Calculations on ordered Ge2.5Si1.5C(010) surface (space group Imm2) (3.6 Å film) with DFT (LDA) (remark: doubtful: it includes the strain energy of another functional's geometry) yield a surface formation energy of 0.88 J m⁻².
Calculations on InPt2Sr2(010) surface (space group C2/c) (5.9 Å film) with PET-OMat-S (machine-learned potential) yield a surface formation energy of 0.75 J m⁻².
Calculations on Al4CoTi(010) surface (space group Amm2) (3.9 Å film) with DFT-PBEsol yield a surface formation energy of 1.62 J m⁻².
Calculations on the (101) surface of MoPt5Cu4 (space group P4/mmm) (5.4 Å film) with DFT-PBEsol yield a surface formation energy of 2.19 J m⁻².
With DFT-r2SCAN, we obtain for CdTl2GeS4(100) surface (space group I-42m) (3.8 Å film) a surface formation energy of 0.27 J m⁻².
Calculations on Au5Pt4(110) surface (space group I4/mmm) (6.0 Å film) with r²SCAN+D3(BJ)-ATM+SOC (remark: doubtful: it includes the strain energy of another functional's geometry) yield a surface formation energy of 2.05 J m⁻².
Calculations on InCuAg2S4(100) surface (space group I-4) (14.0 Å film) with DFT-PBEsol yield a surface formation energy of 0.43 J m⁻².
Calculations on ordered TaW4.5Mo0.5(10-10) surface (space group P-3m1) (3.9 Å film) with DFT-HSE06 (remark: doubtful: it includes the strain energy of another functional's geometry) yield a surface formation energy of 3.68 J m⁻².